crystal & symmetry & theory & result \\
\hline
BaHf$_{0.75}$Ti$_{0.25}$O$_3$/LaAl$_{0.5}$Y$_{0.5}$O$_3$, pseudomorphic on PrScO$_3$(001) & - & a dielectric-dependent hybrid with spin–orbit coupling & hole barrier from the first layer into the second -0.217 eV; computed first layer's gap 4.53 eV; computed second layer's gap 6.71 eV \\
EuTi2Sb2O & P4/mmm & r2SCAN & mass that the first step takes up as Al 1.6 % \\